Calculated properties

According to B3LYP-D4/C-PCM, the first transition state (TS1) along the pathway by which HF breaks the Ta–O bond of TaO(OH)₂-OTaO(OH)₂ (a cluster representing Ta₂O₅) in water (4 further explicit waters, etchant at 1 mol/L, a path on which the metal first binds the new group; at this point: Ta-F forms and H transfer) has a Ta-O distance (bond to the leaving group) of 1.933 Å, a magnitude of the imaginary frequency of 58 cm-1, a Ta-F distance (forming bond) of 3.300 Å and an angle between the forming bond and the bond to the leaving group of 69 degrees.

At the B3LYP-D4/C-PCM level, the fourth intermediate in the aqueous cleavage of the Ta-O bond of TaO(OH)2-OTaO(OH)2 (a cluster model of Ta2O5) by HF2⁻ (3 further explicit waters, etchant at 1 mol/L, a path on which the metal first binds the new group; at this point: with the bond whole and a new group other than water on the metal) shows a Ta-O distance (bond to the leaving group) of 2.140 Å.